Computed values

InRuSc (space group I4mm) by PET-OMat-S (machine-learned potential) => elastic constant C44 72.46 GPa, ν_VRH 0.280, polycrystalline longitudinal sound velocity 4.919 km/s, polycrystalline transverse sound velocity 2.718 km/s, Debye temperature from elastic constants 340.9 K
O₈TiVW₂ (space group Pmm2), neutral vanadium self-interstitial, 24-atom supercell by DFT (PBEsol) => density of electronic states g(E) within roughly 0.4 eV on either side of the Fermi level 0.554 states/eV per atom, spin polarisation in the vicinity of the Fermi level 15.90 %, total spin moment per cell 4.684 Bohr magnetons, largest local magnetic moment (spin contribution) 1.332 Bohr magnetons
Ag₄Se₄Si (010) (space group Cm), slab thickness = 13.2 Å by r2SCAN meta-GGA => average nearest-neighbor distance ⟨d_NN⟩ 2.439 Å, film thickness measured between the outermost atomic centers 12.85 Å, shortest nearest-neighbor distance 2.241 Å
Ni₄Pt₇ (space group P-1) by r2SCAN meta-GGA => calculated bandgap energy 0.00 eV
rocksalt gallium telluride (space group Fm-3m), Se atom occupying a Te lattice site, sublattice concentration 1/16 by DFT (PBEsol) => ΔE_sub -0.23 eV
FeCo3 (space group R-3m), (11-20) surface, 4.9 Å film by DFT (PBEsol) => vacuum work function 4.40 eV
Co₂PtW (space group Cmcm) by DFT (PBEsol) => density of electronic states g(E) within roughly 0.4 eV on either side of the Fermi level 0.912 states/eV per atom, formation energy referenced to the P63/mmc phases of WCo₃ and WPt₃ -34.09 meV per atom
MnPt₃Sb₈ (space group R-3), neutral H at an interstitial site, 24-atom supercell by DFT (PBEsol) (remark: not the ground state) => maximum displacement of a host atom from its unrelaxed position 0.100 Å